At the r2SCAN+rVV10//rev-vdW-DF2 level, the reaction SiI2* → SiI* + I* on Si-terminated C54-TiSi2(111) precovered with 17.6 Si per nm² (1.36 nm² cell) (remark: not checked against measurements; the surface itself rearranges; the layer rearranges into a lower form than its reference; the layer has a lower arrangement that the search missed; the search may have missed a lower arrangement of the layer) shows a reaction energy (each species adsorbed separately) of -0.45 eV.

According to DFT (LDA), wurtzite ZnO with Cd on 25% of the cation sites (stress-free, one quasi-random Zn36Cd12O48 cell) (remark: not checked against measurements; the gap is narrow, which makes responses unsure) has an electromechanical coupling kt² of 9.0 %.

At the DFT (r2SCAN) level, an O atom (bonded to 4 In; to 3 In without the defect; 3.51 Å from the defect) at interstitial H (charge +1; as a hydroxyl; nearest metals In at 2.7 Å, In at 2.8 Å, In at 2.8 Å, In at 3.0 Å and In at 3.0 Å) in a-In-Ga-O (cation ratio In:Ga = 3:1) (remark: such values missed their lab check; a learned potential made the glass; includes a lasting rearrangement of the glass) shows a quadrupole coupling C_Q of ¹⁷O of 1.76 MHz and a field-gradient asymmetry η of 0.54.

At the DFT (r2SCAN) level, an O atom (bonded to 3 In; 3.86 Å from the defect) at interstitial H (charge +1; as a hydroxyl; nearest metals In at 2.7 Å, In at 2.7 Å, In at 2.8 Å, In at 3.2 Å and Ga at 3.4 Å) in amorphous In-Ga-Zn oxide (In:Ga:Zn = 2:1:1) (remark: not checked against measurements; a learned potential made the glass; without the cell's charged background, about 0.2 eV higher per unit of positive charge; with the core hole its sign may differ) shows an initial-state O 1s binding-energy shift (relative to its element's mean in the defect-free film) of -0.40 eV and an initial-state O 1s binding-energy shift (relative to the same atom without the defect) of 0.10 eV.